At the r²SCAN+rVV10 level, bis(ethylcyclopentadienyl)ruthenium adsorbed on a full inhibitor layer of aniline (bound by aniline → C6H6N* + H*; 1.4 per nm²), less one molecule per cell, on dried a-SiO₂ with strained, exposed Si sites and 1.4 free OH/nm² (1.45 nm² surface unit cell) (remark: crowded by its periodic images; one patch of a glass that a learned potential made; the slab has a lower form) shows a d(C_ads–H_surf), shortest of 2.11 Å, a z-position of the precursor Ru relative to the top heavy atom of the undisturbed layer of 0.8 Å and a q_Bader of the adsorbed molecule of 0.04 e. According to r²SCAN+rVV10, (1-ethyl-1,4-cyclohexadiene)(ethylbenzene)ruthenium adsorbed on a-Si₂N₂O with NH₂, OH and NH surface densities of 1.7, 3.4 and 3.4 nm⁻² (1.18 nm² surface unit cell) (remark: one patch of a glass that a learned potential made; the slab has a lower form) has a d(C_ads–H_surf), shortest of 2.25 Å, a maximum adsorption-induced Ru–C bond stretching in the molecule of 3 % and a q_Bader of the adsorbed molecule of 0.01 e.